Computed values

At the B3LYP level, monoclinic BaSrCa4P4 in C2/m shows a calculated electronic band gap of 2.80 eV.

At the HSE06 level, RhPt2Zn in I4/mmm shows a calculated electronic band gap of 0.00 eV.